Calculated properties

Calculations on molecular H2 at an interstitial site in a-Ga-Zn-O (Ga:Zn atomic ratio 5:1) (mean over positions adjacent to cavities, electron chemical potential at the CBM, measured from H2 gas) with DD-PBE0 (remark: a learned potential made the glass; not checked against measurements) yield a ΔEf of undissociated H2 in the 0 charge state of 0.27 eV.

Calculations on the reaction Ti(N(CH3)2)3(Cp)* → Ti(N(CH3)2)2(Cp)* + N(CH3)2* on Al-terminated γ-TiAl(110) with harmonic transition-state theory on r²SCAN+rVV10//rev-vdW-DF2 (remark: the same calculation in rev-vdW-DF2 missed its lab check on barriers; the energy of spin polarization is rev-vdW-DF2's; the slab's lower magnetic state isn't used) yield a log10 of the forward rate constant in s⁻¹ at 200 °C of 3.3, a log10 of the forward rate constant in s⁻¹ at 300 °C of 4.7, a log10 of the forward rate constant in s⁻¹ at 400 °C of 5.7, a log10 kb (s⁻¹ per site, unit coverages) at 300 °C of -8.2 and a log10 of the reaction probability per gas-surface collision at 300 °C of -6.3.

Calculations on the reaction Hf-O + H2O → Hf-OH + H-O of one molecule with one Hf-O bond in glassy HfAl2O5 (at one 2 Å bond picked as typical, with the attacked Hf bonded to 7 O, and the leaving O to 1 Al and 2 Hf at angles of 103° and 121° to the bond, with the molecule beside it, before it reacts) with r²SCAN+rVV10 (remark: a learned potential made the glass) yield a distance of the departing oxygen atom from the attacked hafnium atom of 2.02 Å, an internuclear distance r between the attacked hafnium and the oxygen of the attacking molecule of 2.20 Å, a distance between the O of the molecule and the transferred H of 1.00 Å and a leaving O–transferred H separation of 3.43 Å.

With r²SCAN+rVV10, we obtain for C2H6 on α-cristobalite SiO2(101) with 2.4 trimethylsiloxy and 2.4 OH groups per nm² (intact molecule, surface coverage 0.61 nm^-2) (remark: one of several forms of this termination) an adsorbate net charge from Bader analysis of 0.00 e and a vacuum level shift upon adsorption of 0.02 eV.